First-principles data

Within harmonic transition-state theory on rev-vdW-DF2, MoO(OH)Br2* → MoOBr2* + OH* on Mo(110) (remark: this method missed its lab check on barriers; further bonds break past the saddle) is found to have a log10 of the forward rate constant in s⁻¹ at 200 °C of 4.0, a log10 of the forward rate constant in s⁻¹ at 300 °C of 5.6, a log10 of the forward rate constant in s⁻¹ at 400 °C of 6.8 and a log10(k_rev/s⁻¹) at 300 °C, per site at unit coverages of 4.7. Within harmonic transition-state theory on RPBE//rev-vdW-DF2, the surface reaction CH3NC(CH3)O_ads → CH3C(O)NCH2_ads + H_ads on single-crystal Ru(10-15) is found to have a log10 of the forward rate constant in s⁻¹ at 200 °C of 3.8, a log10 of the forward rate constant in s⁻¹ at 300 °C of 5.3, a log10 of the forward rate constant in s⁻¹ at 400 °C of 6.4 and a log10(k_rev/s⁻¹) at 300 °C, per site at unit coverages of 4.9.